Simulation summary

1. CoNiP2O7 (C2): r²SCAN+U O 2p orbital occupancy per atom 5.1, centre of gravity of the occupied O 2p states with respect to the top of the valence band -3.63 eV
2. Y2MoSiO8 (I-4): r²SCAN computed smallest direct gap 2.78 eV
3. L12 Pt3Ti: r²SCAN real permittivity ε′ at 633 nm 22, imaginary permittivity ε″ at 633 nm 47
4. Rb2P2S6 (Immm): r²SCAN+rVV10 splitting of the top two valence bands 0.14 eV
5. MnCdTl2Cl6 (R-3): r²SCAN+U+rVV10 shifted to the HSE06 gap ordinary index n_o at 589 nm (E ⊥ c) 2.03, refractive index at 589 nm for light polarized along c 2.00
6. YSi3 (Cmcm): r²SCAN abs. cross section per particle volume (small sphere in water, 400–700 nm) 14 μm²/μm³, abs. cross section per particle volume (small sphere in water, 700–1350 nm) 4.1 μm²/μm³
7. ErMn2 (P63/mmc): r²SCAN spectral reflectance R(λ) at 450 nm 47 %, spectral reflectance R(λ) at 550 nm 49 %, spectral reflectance R(λ) at 633 nm 53 %, spectral reflectance R(λ) at 650 nm 54 %
8. Au3CuMg4 (R-3m): r²SCAN computed SOC-corrected band gap 0.00 eV